DFT results

- Pb₂HfTiO₆ (R3m, No. 160): r2SCAN meta-GGA (remark: doubtful: it includes the strain energy of another functional's geometry) energy relative to the P4/mmm structure -34.19 meV/atom
- MnRuAs (P-62m, No. 189): r2SCAN meta-GGA calculated band gap 0.00 eV